Q: What does DFT (PBEsol) give for rhenium cluster (n = 2) on a bare ZrN(100) substrate (putative global minimum, unreacted with the surface) (remark: the same calculation in r2SCAN+rVV10 missed its lab check)?
A: The binding energy per atom against isolated adatoms (positive if bound) is 0.83 eV, the energy to detach one atom as an isolated adatom is 1.65 eV, the energy per atom relative to the bulk metal is 3.14 eV and the binding energy per atom against free atoms (positive if bound) is 5.65 eV.

Q: What does RPBE give for platinum cluster (n = 2) on a bare NiAl(110) substrate (putative global minimum, unreacted with the surface) (remark: the same calculation in r2SCAN+rVV10 missed its lab check)?
A: The binding energy per atom against isolated adatoms (positive if bound) is 0.08 eV, the energy to detach one atom as an isolated adatom is 0.16 eV, the energy per atom relative to the bulk metal is 0.02 eV and the binding energy per atom against free atoms (positive if bound) is 4.81 eV.

Task: estimate the DFT (PBEsol) result for Nb_5 cluster on monolayer MoTe2 (putative global minimum, unreacted with the surface) (remark: the same calculation in r2SCAN+rVV10 missed its lab check; rests on an intact structure that is metastable against reacting with the surface).
Answer: binding energy per atom against isolated adatoms (positive if bound) 2.54 eV, energy to detach one atom as an isolated adatom 3.82 eV and energy to split into adsorbed clusters of 3 and 2 atoms 4.57 eV

Task: estimate the RPBE result for palladium cluster (n = 6) on a bare TaC(100) substrate (putative global minimum, unreacted with the surface) (remark: the same calculation in r2SCAN+rVV10 missed its lab check).
Answer: binding energy per atom against isolated adatoms (positive if bound) 0.38 eV, energy to detach one atom as an isolated adatom 0.35 eV, binding energy per atom against free atoms (positive if bound) 3.02 eV, energy to split into adsorbed clusters of 4 and 2 atoms 0.48 eV and energy to split into adsorbed clusters of 3 and 3 atoms 0.68 eV